crystal	space group	functional	theoretical band gap [eV]
KMgBr3	R3m	HSE06 hybrid DFT	4.49